crystal & symmetry & system & functional & electronic density of states at the Fermi energy, N(E$_{F}$) [states/(eV atom)] \\
\hline
orthorhombic TiSi$_{2}$ & Fddd, no. 70 & randomly distributed substitutional Mo on Ti sites, concentration 36% on the titanium sublattice, 11.9 per 100 sites overall & LDA on PBEsol geometries & 0.37 \\